Calculated properties

r²SCAN run on CsBr2 (C2/m), on the lattice of FrBr2 (remark: without LO-TO splitting) finished: maximum zone-center phonon frequency (no LO-TO splitting) = 219 cm⁻¹
r2SCAN50 run on Rb2TlInO4 (No. 10) finished: calculated VBM–CBM gap = 5.43 eV
PBEsol run on ZnInAlS4 (No. 82), -1.5% biaxial strain in the (100) plane finished: strain energy per atom = 1.993 meV/atom, average in-plane stress (tensile positive) = -0.990 GPa
r²SCAN run on MgCdZn4Te6 (Pmm2) finished: enthalpy of formation = -0.63 eV atom⁻¹
HSE06 run on ZrNi6Al (No. 123), -1.5% biaxial strain in the (110) plane finished: calculated VBM–CBM gap = 0.00 eV
HISS run on CdY2Ag (No. 123), +1.2% biaxial strain in the (001) plane finished: electronic DOS in a window of about ±0.2 eV centered on the Fermi energy = 0.516 states/eV per atom, Fermi-surface average of vF = 6.073 10⁵ m/s, strain energy per atom = 2.673 meV/atom, average in-plane stress (tensile positive) = 1.530 GPa
r2SCAN+SOC run on Fr2KScBr2Cl4 (No. 139) (remark: doubtful) finished: CBM effective mass = 2.64 m_e
r²SCAN run on SrCaMgBiSb (Cmc21) finished: density ρ = 4.964 g/cm^3, average distance from each atom to its closest neighbor = 3.058 Å, cell parameter a = 4.758 Å, unit-cell parameter b = 18.33 Å, unit cell dimension c = 7.407 Å, average of the 6 shortest interatomic distances from the Bi site = 3.231 Å